Computed values

r2SCAN+rVV10 run on Th4GeAsS2 (P2/m, No. 10) finished: calculated band-gap energy (incl. SOC) = 0.00 eV